PBEsol on HSE06 geometries run on wurtzite GaN (P63mc), F on N's site next to Mg on Ga's site, charge 0, spin 1/2, about C1 symmetry, nucleus: Ga with 3 N at 1.95 to 1.96 Å, with the most spin (remark: this charge is never the stable one) finished: e²qQ/h for ⁶⁹Ga = 32.0 MHz, spin-up minus spin-down electron count in the atom's Voronoi cell = 0.334 electrons